Calculated properties

Calculations on the reaction P-O + H2O → P-OH + H-O of one molecule with one P-O bond in phosphosilicate glass (PSG) with P:Si = 1:8 (Si32P4O74 model) (at a single typical bond 1.57 Å long, where the attacked phosphorus has 4 P–O bonds and the leaving oxygen has 1 O–P and 1 O–Si bonds 132° apart) with PBE0-D3(BJ) on r2SCAN+rVV10 geometries (remark: the same calculation in r2SCAN+rVV10 missed its lab check on reaction energies; the glass is a bond-switching model) yield an energy of reaction from the separated gas molecule and glass, negative when energetically favored of 0.06 eV.